| crystal | functional | remark | energy barrier of the proposed pathway from the adsorbed reactant [eV] |
|---|---|---|---|
| the reaction SiHF2* → SiF2* + H* on Co/Si-terminated CoSi(100) | optB88-vdW//rev-vdW-DF2 | the same calculation in rev-vdW-DF2 missed its lab check; a stray imaginary mode, so a lower structure may lie near; no saddle was found on the path | 0.18 |